At the r2SCAN on HSE06 geometries level, the Hf–Ge complex (Hf_Al–Ge_Al) in 2H-AlN (charge -1, spin 1/2, about Cs symmetry, nucleus: Al with 4 N at 1.87 to 1.90 Å, 3.01 Å from the atom with the most spin, mean of 2 alike) shows a ²⁷Al nuclear quadrupole coupling constant (NQCC) of -2.92 MHz and a Voronoi atomic spin population ρ of 0.032 electrons.

At the DD-PBE0 on HSE06 geometries level, the Si–Ga complex (Si_Al–Ga_Al) in alpha-Al2O3 (R-3c, No. 167) (charge 0, spin 1/2, about C3 symmetry, nucleus: Al with 6 O at 1.84 to 2.01 Å, 3.31 Å from the atom with the most spin, mean of 3 alike) (remark: this charge is never the stable one) shows a ²⁷Al nuclear quadrupole coupling constant (NQCC) of -5.26 MHz and a Voronoi atomic spin population ρ of 0.001 electrons.